Computed values

When KAu(IO<sub>3</sub>)<sub>4</sub> [P1] is calculated with r²SCAN, the quadrupole coupling size (Au) is 179 MHz and the highest NQR line (Au) is 90.2 MHz.
When the Ca-Au-In-Al compound CaAuInAl [C2/m] is calculated with r²SCAN, the quadrupole coupling size (Au) is 98.5 MHz and the highest NQR line (Au) is 54.1 MHz.